| crystal | space group | case | theory | remark | defect formation energy [eV] |
|---|---|---|---|---|---|
| WTa2Si2 | P4/mbm | neutral tantalum vacancy defect, 30-atom cell, from the pure elements | r²SCAN+SOC | - | 1.75 |
| Y6Ge2Se3S | P-1 | neutral Y vacancy (next to 2 Ge, 1 S and 3 Se), 36-atom cell, from the pure elements | DFT-r2SCAN | doubtful | 3.13 |